Task: estimate the r2SCAN+rVV10 result for the band of the symmetric C-H stretch of CH2 bonded to two C (2 modes per cell) at the reacting site after the step O-H* + SiMe3(NC4H8) → O-SiMe2(NC4H8)* + CH4 on α-cristobalite SiO2(101) slab bearing 4.9 single silanols (≡Si-OH) per square nanometer of surface (slab model with a cell area of 1.6 nm²) (remark: such values missed their lab check in r2SCAN+rVV10; the product may have lower forms).
Answer: lowest harmonic frequency in the band 3049 cm-1, ω_harm (highest mode of the band) 3058 cm-1, band position in the harmonic approximation with the electric vector perpendicular to the surface 3049 cm-1 and harmonic frequency for in-plane polarization 3056 cm-1